Simulation summary

LDA on r2SCAN+rVV10 geometries gives an unsupported (01-12) slab of corundum-type α-Al2O3 (space group R-3c) containing 8 cation layers (indexed with a = 4.8 Å, b = 4.8 Å, c = 13.0 Å, coverage of 2 H2O per 24 Å² on each surface) (remark: not checked against measurements) a total energy minus the energies of α-phase bulk (corundum, R-3c) and isolated H2O at 0 K of -150.4 meV per cation.